Computed values

crystal  symmetry  case  method  remark  result
bcc molybdenum  -  -  DFT (PBE)  -  density of states within about 0.2 eV of the Fermi level 0.606 states/eV per atom; mean Fermi velocity 8.262 10⁵ m/s
magnesium metagermanate  C2/m, #12  -  MACE-MPA-0 (machine-learned potential)  -  lowest optical phonon at the zone centre (negative if imaginary) 88.20 cm⁻¹
anti-PbCl2-type rubidium sulphide(010)  -  5.0 Å thick  PBE0@PBE  -  ionization potential 3.29 eV
bismuth telluride iodide  P3m1, #156  isolated sheet, 3L  PET-OMat-S+D3(BJ) (machine-learned potential)  -  cleavage energy 0.29 J/m2
sodium beryllium arsenide (NaBeAs)  P63/mmc, #194  (11-20)-oriented surface, 5.7 Å thick  DFT (PBEsol)  -  surface energy 0.95 J/m2
KBa4Sb3O  I4/mcm, #140  neutral Ba self-interstitial, 36 atoms per supercell, pure elements as reference  r2SCAN meta-GGA  -  formation energy 1.48 eV
Ti2TaNbC4  R3m  neutral Ti-on-Nb antisite, 32-atom cell, from the pure elements  r2SCAN meta-GGA  -  formation energy -0.87 eV
Ta2MoCo intermetallic  Fm-3m, #225  (110)-oriented surface, 8.9 Å thick  MACE-MPA-0 (machine-learned potential)  -  surface energy 2.49 J/m2
hafnium titanium zirconium sulfide (HfTi2ZrS8)  P2/m, #10  neutral S vacancy (next to 2 Hf and 1 Ti), supercell of 24 atoms  HSEsol  doubtful: the moment doesn't fit the electron count, so bands are partly filled on this k-mesh  calculated gap between filled and empty levels 0.000 eV; net spin moment of the cell 1.248 μB; largest spin moment on one atom 0.357 μB
Cs2PdC2  P-3m1  -  HSE06 hybrid DFT  -  calculated smallest direct gap 2.560 eV
titanium niobium carbide (TiNbC2)  P4/mmm, #123  neutral Ti antisite on the Nb site, supercell of 32 atoms  vdW-DF2  -  density of states within about 0.4 eV of the Fermi level 0.307 states/eV per atom
ZrCuSiAs  P4/nmm  (100) surface, 7.3 Å film  DFT (PBE)  doubtful: it includes the strain energy of another functional's geometry  surface energy 1.57 J/m2
zircon-type ZrSiO4(110)  -  9.4 Å thick  DFT (PBEsol)  -  mean distance to the nearest neighbour 1.721 Å; distance between the film's outermost nuclei 8.893 Å; shortest distance between two atoms 1.626 Å
HfNi3 intermetallic  R-3m, #166  (0001)-oriented surface, 6.3 Å thick  r2SCAN+rVV10  -  calculated band gap 0.00 eV
Ge2STe  Cm  -  DFT (PBEsol)  -  calculated band gap 0.39 eV
Co2Cu intermetallic  C2/m, #12  -  RPBE  -  density of states within about 0.2 eV of the Fermi level 0.844 states/eV per atom; spin polarisation near the Fermi level -61.34 %; largest spin moment on one atom 1.655 μB